shorted BaTiO₃-based FeCAP (P4mm phase, (001) orientation) with Pt(001) electrodes, BaO-terminated film, 17 cation planes, fcc Pt electrodes clamped to the film lattice, abrupt monodomain model, top interface with a full layer of Sr on the outermost cation sites, polarization pointing into the top interface, layers counted from the bottom one by r2SCAN+rVV10 (remark: not checked against measurements) -> out-of-plane polar cation-anion offset in cation plane 1 0.31 Å, out-of-plane polar cation-anion offset in cation plane 2 0.10 Å, out-of-plane polar cation-anion offset in cation plane 3 0.14 Å, out-of-plane polar cation-anion offset in cation plane 4 0.14 Å, out-of-plane polar cation-anion offset in cation plane 5 0.12 Å, out-of-plane polar cation-anion offset in cation plane 6 0.14 Å
gaseous AlH(OiPr), name: hydrido(isopropoxo)aluminium by binary-encounter-Bethe (BEB) theory on G0W0 levels//ωB97X-D3(BJ) (remark: this method missed its lab check) -> peak total electron-impact ionization cross section 14.2 Å²
rearranged form of amorphous Si3N4 with NH2 and NH, then modified (added HCl: 3.4 per nm²), recoil ejection of NH3 from the surface, kick along the outward normal to the group NH3 as a whole, which has 1 N-Si bond to the surface and whose N lies 2.00 Å below the highest atom, 1.16 nm² cell at 0 K, one trajectory after a recoil of 4.206 eV by r2SCAN molecular dynamics (remark: may be off, as the trajectory didn't conserve energy well; a learned potential made the glass) -> magnetic moment within the NH3's atomic spheres (at 8.12 fs) 0.00 μB, magnetic moment within the NH3's atomic spheres (at 18.6 fs) 0.00 μB, magnetic moment within the NH3's atomic spheres (at 32.1 fs) 0.00 μB, magnetic moment within the NH3's atomic spheres (at 50.1 fs) 0.00 μB, magnetic moment within the NH3's atomic spheres (at 74.02 fs) 0.00 μB, magnetic moment within the NH3's atomic spheres (at 98.02 fs) 0.00 μB
ditungsten nitride in I4₁/amd, tetragonal, Pd(W) center by PBEsol on r2SCAN geometries (remark: not checked against measurements; the host's order may not be its lowest) -> solution energy (against bulk Pd and bulk W) 0.47 eV
interstitial O at a 180° DW on (100) in polar orthorhombic (Pca21) HfO₂, tetragonal-reversed, polar-in-register wall, charge -2, position (0, 0, 0.5) of the non-polar parent unit cell, one defect every 51 Å² of wall by PBEsol on r2SCAN+rVV10 geometries (remark: not checked against measurements; the interstitial leaves its cage as the wall passes; the defect changes its form as the wall passes; a layer can be half reversed, so the wall's places are only nominal; the extra O can hold its layer partly reversed; the wall slides freely from some places; uncorrected for its images' field, which can attract the wall) -> binding energy to the wall (positive if they attract) 0.371 eV
TiCl₄(g) + 2 Si₃H₈(g) → TiSi₂(s) + 2 SiCl₂(g) + 4 H₂(g) + 2 SiH₄(g) by CCSD(T) with measured sublimation enthalpies and rev-vdW-DF2's formation energy of the solid -> reaction enthalpy at 298 K 1.40 eV
amorphous Ta2O5 with 4.7 OH per nm², O atom (in C6H17HfN2O; bonded to H and Hf; accepting 2 H bonds from O) of the adsorbed product of the step O-Hf(NEtMe)3* + H2O → O-Hf(NEtMe)2(OH)* + HNEtMe (earlier: Hf(NEtMe)4 binds at O-H and loses NEtMe as HNEtMe), coverage 0.79 per nm² by r2SCAN on r2SCAN+rVV10 geometries (remark: one small patch, and a learned potential made the glass; the surface is metastable, as it has a lower form; the product may have lower forms) -> Bader charge of O (ground state) -1.29 e, Bader charge of O (with the core hole, counting its charge) -0.84 e, adsorbate's gain of Bader electrons with the core hole (which overstates the charge transfer) 0.15
molecule of N₂ occupying an interstice in an amorphous oxide of Ga and Zn in the atomic ratio 1:1, Fermi level at the bottom of the conduction band, with N₂ gas as the reference state by DD-PBE0 (remark: a learned potential made the glass; not checked against measurements; without dispersion) -> standard deviation over sites beside voids of the formation energy (charge 0) 0.30 eV
zinc-blende gallium arsenide, (v(As)–Hᵢ) defect complex, N↑ − N↓ equivalent to 0 μB at q = +2 and 1 μB at q = +1, higher-lying local minimum at q = +1 by DD-r2SCAN (remark: one charge is never the lowest (negative U); other motions may carry the capture; such barriers missed their lab check, and real ones can be far lower) -> Marcus capture barrier (electron capture at charge +2) 0.01 eV
hexagonal gallium nitride, (Ca(Ga)–Sn(Ga)) defect complex, charge +1, spin 1/2, about C1 symmetry, nucleus: Ga with 4 N at 1.92 to 1.99 Å, 1.99 Å from the atom with the most spin by PBEsol on HSE06 geometries (remark: the isotropic part lacks core polarization) -> isotropic ⁶⁹Ga hyperfine coupling a -53.3 MHz, axial ⁶⁹Ga hyperfine coupling b (A∥ = a + 2b) -2.03 MHz
ruthenium in P6₃/mmc, hexagonal, ordered alloy with magnesium at a site fraction x = 1/16 on the ruthenium sublattice, charge-neutral Ru₁₅Mg cell with P6̄m2 symmetry, under [0001] uniaxial tensile stress, remaining stresses zero by DFT-r2SCAN (remark: run without spin, though a magnetic state lies lower at the highest stress) -> true tensile stress (at 1% tensile strain) 4.64 GPa, true tensile stress (at 2.5% tensile strain) 11.0 GPa, true tensile stress (at 5% tensile strain) 20.1 GPa, true tensile stress (at 7.5% tensile strain) 26.2 GPa, true tensile stress (at 10% tensile strain) 29.7 GPa, true tensile stress (at 12.5% tensile strain) 30.8 GPa
polar orthorhombic (Pca21) HfO₂ with Sc on 12.5% of the cation sites and compensating vacancies on 3.12% of the O sites, (001) layer strained biaxially by 0%, random alloy modelled by a single Hf₂₈Sc₄O₆₂ SQS, no domain walls, long axis as 1 and polarization direction as 3, fluorite taken as the nonpolar reference by r2SCAN+rVV10 (remark: not checked against measurements) -> elastic constant C11 380 GPa, elastic constant C22 399 GPa, elastic constant C33 397 GPa, elastic constant C23 132 GPa, elastic constant C13 115 GPa, elastic constant C12 150 GPa
thermal ALD of IrSi on Si-terminated IrSi(011) (axes b < a < c) from Ir(CH2CHCH2)3, then SiCl4, then H2, doses: 10 Pa for 2 s then 100 Pa for 10 s then 100 Pa for 10 s, with 5 s purges by a mean-field microkinetic model on optB88-vdW//rev-vdW-DF2 (worse than guessing on published processes) (remark: this model missed its lab check; growth from the precursor alone may be false; the model has no sink for the precursor's carbon, so any that stays limits growth; self-limited growth, off the film's composition) -> net Si growth per cycle (200 °C) 0.00 atoms/nm²
amorphous InZnO_x (In/Zn = 5/1), In atom (bonded to 6 O; 3.97 Å from the defect) at interstitial H (charge +1; as a hydroxyl; nearest metals Zn at 2.5 Å, In at 2.6 Å, In at 2.6 Å, In at 3.0 Å and Zn at 3.2 Å) by HSE06 on r2SCAN geometries (remark: such values missed their lab check, which had only other elements; a learned potential made the glass) -> quadrupole coupling C_Q of ¹¹⁵In 150 MHz
a-SiO₂ surface with an areal OH density of 4.1 × 10¹⁴ cm⁻², reaction O-H* + O-La(C5H5)2* → (O)2La(C5H5)* + CpH (later ligand exchange; following O-H* + LaCp3 → O-La(C5H5)2* + CpH; the grafted La is bonded to one O and two OH of the surface), slab area 1.45 nm² per cell by transition-state theory on RPBE//r2SCAN+rVV10 (remark: r2SCAN+rVV10 missed its lab check on barriers; a higher saddle may lie on the way; one patch of a glass that a learned potential made) -> log10 of the rate constant of crossing the barrier in s⁻¹ (100 °C) 5.0, log10 of the rate constant of crossing the barrier in s⁻¹ (200 °C) 6.7, log10 of the rate constant of crossing the barrier in s⁻¹ (300 °C) 7.7, log10 of the rate constant of crossing the barrier in s⁻¹ (400 °C) 8.5
Zn-Hf co-doped wurtzite Al₀.₆₇Sc₀.₃₃N with 8.33% Zn and 8.33% Hf on the cation sites, stress-free, one Al₂₄Sc₁₆Hf₄Zn₄N₄₈ SQS, most favourable unconstrained ferroelectric reversal path identified in a cell of 48 f.u. by DFT-PBEsol (remark: not checked against measurements) -> switching barrier 16.1 meV per formula unit